DFT results

Calculations on MeNH2 adsorbed on bare C54-TiSi2(001) (molecular adsorption, coverage 0.64 nm⁻²) with rev-vdW-DF2 (remark: not checked against measurements; the thin slab distorts; the surface is metastable, as it has a lower form) yield an electronic adsorption energy ΔE_ads, exothermic negative of -1.42 eV.
With optB88-vdW//rev-vdW-DF2, we obtain for SiHCl3/Cu(111) (remark: the same calculation in rev-vdW-DF2 missed its lab check) an adsorbate binding energy (negative = attractive) of -0.49 eV and a formation energy w.r.t. HCl(g) + SiH4(g) + H2(g) of -2.99 eV.
Calculations on MoCl4 adsorbed on Mo(110) precovered with 7.1 NH per nm² (1.12 nm² cell) with RPBE//rev-vdW-DF2 (remark: the same calculation in rev-vdW-DF2 missed its lab check on clean surfaces; the layer rearranges into a higher form than its reference, and a lower one may exist; it may split as it lands; the layer has a lower arrangement that the search missed; the search may have missed a lower arrangement of the layer) yield an adsorbate binding energy (negative = attractive) of -2.55 eV.
Calculations on WF6(ads) on TiN(111) with NH termination, one NH on every next nitrogen lattice site (molecular adsorption, coverage 1.08 nm⁻²) with rev-vdW-DF2 (remark: not checked against measurements; an idealized termination) yield an electronic adsorption energy ΔE_ads, exothermic negative of -1.00 eV.
With optB88-vdW//rev-vdW-DF2, we obtain for adsorbed SiBr3I on the silicon-terminated (210) surface of TiSi (indexed with b < c < a) (remark: the same calculation in rev-vdW-DF2 missed its lab check; some starts fell apart, so it may be short-lived) an adsorbate binding energy (negative = attractive) of -1.06 eV and a ΔE_form (ref. HBr(g), SiH4(g), HI(g), H2(g)) of -4.06 eV.
With RPBE//rev-vdW-DF2, we obtain for Ni(Me-amd)2 adsorbed on Ni-terminated δ-Ni2Si(100) (axes b < a < c) precovered with 6.4 CH3 per nm² (1.57 nm² cell, Me-amd: N,N'-dimethylacetamidinate) (remark: the same calculation in rev-vdW-DF2 missed its lab check on clean surfaces; the surface itself rearranges; the layer rearranges into a higher form than its reference, and a lower one may exist) an adsorbate binding energy (negative = attractive) of 1.51 eV and a ΔE_ads relative to the clean surface (positive = weaker adsorption) of 3.43 eV.
Calculations on NH3 adsorbed on Co/Si-terminated CoSi2(110) with optB88-vdW//rev-vdW-DF2 (remark: the same calculation in rev-vdW-DF2 missed its lab check) yield an adsorbate binding energy (negative = attractive) of -1.05 eV.
Calculations on PH3 adsorbed on a free monolayer of WS2 (coverage 0.72 per nm², intact) with HSE06-D3//r2SCAN+rVV10 (remark: not checked against measurements) yield an electronic adsorption energy ΔE_ads, exothermic negative of -0.30 eV.
Calculations on H2 adsorbed on Al-terminated θ-CuAl2(001) with r2SCAN+rVV10//rev-vdW-DF2 (remark: the same calculation in rev-vdW-DF2 missed its lab check) yield an adsorbate binding energy (negative = attractive) of -0.05 eV.
Calculations on SiHCl3 on a suspended single layer of MoS2 (molecular adsorption, coverage 0.72 nm⁻²) with RPBE-D3//r2SCAN+rVV10 (remark: not checked against measurements) yield an electronic adsorption energy ΔE_ads, exothermic negative of -0.40 eV.
Calculations on Al(N(CH3)2)2Br adsorbed on Al/Sc-terminated Al3Sc(111) with optB88-vdW//rev-vdW-DF2 (remark: the same calculation in rev-vdW-DF2 missed its lab check) yield an adsorbate binding energy (negative = attractive) of -2.25 eV and an E_form (ref. Al(s), HBr(g), CH4(g), NH3(g), H2(g)) of -0.37 eV.
With ωB97M-V//r2SCAN+rVV10, we obtain for CF3I adsorbed on α-cristobalite SiO2(101) with 4.9 single silanols per nm² (coverage 0.61 per nm², intact) (remark: the same calculation in r2SCAN+rVV10 missed its lab check) an electronic adsorption energy ΔE_ads, exothermic negative of -0.41 eV.
Calculations on SiH4 adsorbed on bare zinc-blende ZnS(110) (molecular adsorption, coverage 0.82 nm⁻²) with rev-vdW-DF2//r2SCAN+rVV10 (remark: the same calculation in r2SCAN+rVV10 missed its lab check) yield an electronic adsorption energy ΔE_ads, exothermic negative of -0.33 eV.
Calculations on PH3 adsorbed on the hydroxylated α-Al2O3 (0001) surface (15.3 bridging OH nm⁻²) (molecular adsorption, coverage 0.73 nm⁻²) with RPBE-D3//r2SCAN+rVV10 (remark: not checked against measurements) yield an electronic adsorption energy ΔE_ads, exothermic negative of -0.33 eV.
With rev-vdW-DF2//r2SCAN+rVV10, we obtain for N2H4/r-TiO2(110) (clean) (molecular adsorption, coverage 0.87 nm⁻²) (remark: depends on the slab's thickness) an electronic adsorption energy ΔE_ads, exothermic negative of -1.79 eV.
With rev-vdW-DF2//r2SCAN+rVV10, we obtain for HCHO adsorbed on clean Si(100)-(2×2), primitive cell, buckled dimers (molecular adsorption, coverage 0.85 nm⁻²) (remark: the same calculation in r2SCAN+rVV10 missed its lab check) an electronic adsorption energy ΔE_ads, exothermic negative of -2.38 eV.